Simulation summary

With GAM, we obtain for Ba₂NaO₃ in Immm an average volume per atom of 19.7 A^3/atom. With r2SCAN+D3(BJ), we obtain for MgCd₂Cl₆ in C2/m an average electron effective mass of 0.43 mₑ. With r²SCAN, we obtain for Li2Nb2Se3S in P3m1 (+3% uniaxial strain along [11-20]) an average volume per atom of 17.9 A^3/atom. Calculations on WVPd₄ in P4/mmm with SOGGA yield an average volume per atom of 14.2 A^3/atom. With r²SCAN, we obtain for Sc₂InN in P6₃/mmc an ab-plane electron-phonon resistivity at 300 K of 16.06 micro-ohm cm, a phonon contribution to the c-axis resistivity at 300 K of 79.25 micro-ohm cm, an e-ph coupling constant of 0.340 and an electron MFP at 300 K of 6.532 nm. Calculations on MgAu₂SiTe₄ in I4̄2m with HSE yield a theoretical minimum direct energy gap of 0.700 eV. With PET-OMat-S (machine-learned potential), we obtain for VMnGa in I4mm an elastic stiffness constant C44 of 90.24 GPa, a VRH Poisson's ratio of 0.270, a longitudinal acoustic velocity (polycrystalline average) of 5.644 km s⁻¹, a polycrystalline transverse sound velocity of 3.170 km s⁻¹ and a Debye temperature derived from elastic moduli of 448.0 K. With HSEsol, we obtain for Nb6MoZn in I4/mmm an electronic DOS in a window of about ±0.2 eV centered on the Fermi energy of 0.843 states/eV per atom. Calculations on PdPtNi₂GeSi in P4mm (-2.4% uniaxial strain along [110], other dimensions held) with SG4 yield an electronic DOS in a window of about ±0.2 eV centered on the Fermi energy of 0.174 states/eV per atom, a total energy per atom referenced to zero strain of 8.403 meV atom⁻¹ and a uniaxial stress (+ tensile, − compressive) of -9.005 GPa. Calculations on Ru₂Al₃ in I4/mmm (-2% uniaxial strain along [100]) with HSE yield an average volume per atom of 13.3 A^3/atom. With PET-OMAD-S (machine-learned potential), we obtain for CdMg₅S₅Se in P3m1 an elastic stiffness constant C44 of 13.03 GPa, a VRH Poisson's ratio of 0.370, a longitudinal acoustic velocity (polycrystalline average) of 5.198 km s⁻¹, a polycrystalline transverse sound velocity of 2.358 km s⁻¹ and a Debye temperature derived from elastic moduli of 276.5 K. Calculations on LaPtP in P6̄m2 with GGA-PBEsol yield a Debye temperature derived from elastic moduli of 269.9 K. Calculations on Y₂Pt₂Cd in C2/m with PET-OMAD-S (machine-learned potential) yield an ω_max(Γ) of the simulation cell of 199.2 1/cm. Calculations on rock-salt SnTe in Fm-3m (+1% uniaxial strain along [110]) with HISS+SOC yield a total energy per atom referenced to zero strain of -1.485 meV atom⁻¹ and a uniaxial stress (+ tensile, − compressive) of -0.478 GPa. Calculations on TaSi in P6̄m2 (on the lattice of TaAs) with LDA yield an electronic DOS in a window of about ±0.2 eV centered on the Fermi energy of 1.104 states/eV per atom and an average vF of 2.926 10⁵ m/s. Calculations on KAuICl in R3m with HSE yield a theoretical energy gap of 4.25 eV.